Simulation summary

* 3C-SiC [F-43m], interstitial Ti, charge +4: GGA-PBEsol (remark: from a small supercell, whose images affect the defect strongly) interatomic separation r(Ti-C) for the 4 C atoms closest to Ti 1.92 angstrom, radial force constant kr between Ti and each of its 4 nearest C neighbours 17.4 eV/Å², interatomic separation r(Ti-Si) for the 6 Si atoms closest to Ti 2.41 angstrom, radial force constant kr between Ti and each of its 6 nearest Si neighbours 11.0 eV/Å²